Computed values

DFT-r2SCAN run on a-InGaZnO (In:Ga:Zn = 2:3:1), O atom (bonded to 1 In, 2 Ga and 1 Zn; 2.37 Å from the defect) at an O vacancy with one H 2.9 Å away (charge -1; as H on metal; the missing O was bonded to 2 In and 2 Ga; the metals nearest to the vacant site are Zn at 0.9 Å, In at 2.2 Å, In at 2.4 Å, Ga at 2.6 Å and Zn at 3.4 Å) (remark: such values missed their lab check; a learned potential made the glass; metals trap two of the electrons, and in HSE06 such forms are almost never as stable as charge +1) finished: quadrupole coupling C_Q of ¹⁷O = -3.98 MHz, field-gradient asymmetry η = 0.54
LAK on r²SCAN geometries run on amorphous In-Zn oxide (In:Zn = 5:1), O atom (bonded to 1 In and 2 Zn; 2.88 Å from the defect) at interstitial H (charge -1; as H on metal; nearest metals Zn at 1.7 Å, In at 2.2 Å, In at 2.4 Å, Zn at 3.1 Å and In at 3.1 Å) (remark: such values missed their lab check; a learned potential made the glass; usually not the lowest form at this charge; includes a lasting rearrangement of the glass) finished: quadrupole coupling C_Q of ¹⁷O = 4.47 MHz
LAK on r²SCAN geometries run on amorphous In-Zn oxide (In:Zn = 1:3), O atom (bonded to 3 In; to 3 In and 1 Zn without the defect; 3.76 Å from the defect) at an O vacancy holding two H (charge +2; as one H on metal and a hydroxyl; the missing O was bonded to 1 In and 3 Zn; nearest metals In at 1.9 Å, Zn at 2.2 Å, Zn at 2.2 Å, Zn at 2.3 Å and In at 3.3 Å) (remark: such values missed their lab check; a learned potential made the glass) finished: quadrupole coupling C_Q of ¹⁷O = 5.41 MHz
r²SCAN with semicore states run on amorphous In-Ga-Zn oxide (In:Ga:Zn = 1:3:6), O atom (bonded to 1 In, 1 Ga and 2 Zn at 1.85 to 2.30 Å), defect-free, quenched sample 7 (remark: such values missed their lab check; a learned potential made the glass) finished: quadrupole coupling C_Q of ¹⁷O = -4.05 MHz
LAK on r²SCAN geometries run on a-In-Ga-O (cation ratio In:Ga = 1:2), O atom (bonded to 3 In and 1 Ga; 2.73 Å from the defect) at an O vacancy holding one H (charge +1; as H on metal; the missing O was bonded to 1 In and 2 Ga; nearest metals Ga at 1.7 Å, In at 2.0 Å, Ga at 2.6 Å, Ga at 3.3 Å and In at 3.4 Å) (remark: such values missed their lab check; a learned potential made the glass) finished: quadrupole coupling C_Q of ¹⁷O = -3.03 MHz
HSE06 on r²SCAN geometries run on a-In-Zn-O (cation ratio In:Zn = 2:1), O atom (neighbours In at 2.04 Å (which has 5 O), In at 2.10 Å (5 O), In at 2.10 Å (5 O); 3.03 Å from the defect) at an O vacancy (charge +2; the missing O was bonded to 4 In and 1 Zn; nearest metals Zn at 2.3 Å, In at 2.4 Å, In at 2.4 Å, In at 2.5 Å and In at 2.8 Å) (remark: such values missed their lab check; a learned potential made the glass; includes a lasting rearrangement of the glass) finished: quadrupole coupling C_Q of ¹⁷O = 4.15 MHz, field-gradient asymmetry η = 0.33
DFT-r2SCAN run on amorphous In-Ga-Zn oxide (In:Ga:Zn = 3:2:1), O atom (bonded to 2 In and 1 Ga; 3.46 Å from the defect) at interstitial H (charge -1; as a hydroxyl; nearest metals Ga at 2.4 Å, Ga at 2.5 Å, Zn at 2.5 Å, In at 2.7 Å and In at 2.7 Å) (remark: such values missed their lab check; a learned potential made the glass; it may ionize in a larger cell; metals trap two of the electrons, and in HSE06 such forms are almost never as stable as charge +1) finished: quadrupole coupling C_Q of ¹⁷O = 4.39 MHz, field-gradient asymmetry η = 0.43
r²SCAN with semicore states run on a-InGaZnO (In:Ga:Zn = 4:1:1), O atom (bonded to 2 In and 1 Ga at 1.80 to 2.11 Å), quenched structure 5, no defects (remark: such values missed their lab check; a learned potential made the glass) finished: quadrupole coupling C_Q of ¹⁷O = 5.45 MHz